Simulation summary

With SevenNet-l3i5 (machine-learned potential), we obtain for a neutral Mg vacancy (site 2 of 5) in Mg12PdIn3 [P4/mmm] (32-atom cell, from the pure elements) a ΔE_f of 0.63 eV.
With SevenNet-0 (machine-learned potential), we obtain for a neutral Al-on-Ru antisite in RuPtZnAl [F-43m] (32-atom cell, from the pure elements) a ΔE_f of -0.13 eV.
Calculations on a neutral Te vacancy (site 6 of 7) in MgCd5ZnTe7 [R3m] (42-atom cell) with hybrid DFT (HSE06) yield a calculated largest gap near E_F of 1.643 eV and a calculated HOMO-LUMO energy gap ΔE_HL of 1.643 eV.
Calculations on Li6VSbO8 [P2] with DFT-LDA (remark: doubtful) yield an effective mass of electrons of 2.54 m_e.
Calculations on beta-UCdO4(010) surface (7.1 Å film) with CHGNet 0.3.0+D3(BJ) (machine-learned potential) yield a γ_surf of 0.40 J m-2.
Calculations on Bi5Sb7 (bismuth antimonide) [Cm] with DFT (PBEsol) yield an a of 7.617 angstrom, a unit cell dimension b of 13.24 angstrom and a c lattice constant of 8.019 angstrom.
Calculations on a neutral Cd-on-Zn antisite (Cd_Zn) (next to 1 S and 3 Se) in Cd2ZnSSe2 [P3m1] (36-atom cell, from the pure elements) with DFT (r2SCAN) yield a ΔE_f of 0.11 eV.
With DFT (r2SCAN), we obtain for a neutral Au monovacancy (V_Au) (site 2 of 2) in Au6AgSn intermetallic [P-6m2] (24-atom cell) (remark: doubtful) a DOS within ~0.4 eV of E_F of 0.272 states/eV per atom.